A vacancy of Ga next to a vacancy of N in wurtzite GaN in P63mc (charge +1, spin 1/2, about C1 symmetry, nucleus: Ga with 4 N at 1.92 to 1.95 Å, 1.92 Å from the atom with the most spin) was studied in r2SCAN on HSE06 geometries (remark: the isotropic part lacks core polarization; in a test radical the isotropic part was over 25% off the all-electron value), where its isotropic ⁶⁹Ga hyperfine coupling a equals -109 MHz and its axial ⁶⁹Ga hyperfine coupling b (A∥ = a + 2b) equals 0.94 MHz.